Calculated properties

Compound; Space group; experiment; Method; E_f [eV atom⁻¹]
Cu2Br3F; C2/m, No. 12; -; r2SCAN+U+rVV10; -0.72
ordered Ba0.75Ca0.25Pt2; R3m, No. 160; -; r2SCAN; -0.88
CuMn3Cr2P6O24; P1, No. 1; -; r2SCAN+U; -2.19
ZnNiTcO4; P1; -; r2SCAN+U; -1.55
ZnIr6Ti5; Immm, No. 71; -; r2SCAN; -0.88
WSnF6; C2/c, No. 15; -; r2SCAN+U; -2.59
alpha-molybdenum diboride; -; formation enthalpy -96.2 kJ/mol, or -0.332 eV/atom (hexagonal, 298 K); r2SCAN; -0.27
FeMgP2O7; P-1, No. 2; -; r2SCAN+U; -2.52
Zr2SiP3; P-4m2, No. 115; -; r2SCAN; -0.99
InYBaBr6; P-31c, No. 163; -; r2SCAN+rVV10; -1.90
Ru2Ga3; I4/mmm; -; r2SCAN; -0.34
BiAg2TeO6; R-3, No. 148; -; r2SCAN; -0.77
Cs3LaNp2Te6; C2/m; -; r2SCAN+rVV10; -1.55
Ga3Al5; Cmmm; -; r2SCAN; 0.07
RuNp3Rb2O12; P-1, No. 2; -; r2SCAN+U; -2.51
Mg5Y2La; I4/mmm, No. 139; -; r2SCAN; -0.11